| Formula | Space group | Theory | Calculated band gap Eg [eV] |
|---|---|---|---|
| ordered Ge0.5Si2.5N4 | I-4 | GLLB-SC | 5.80 |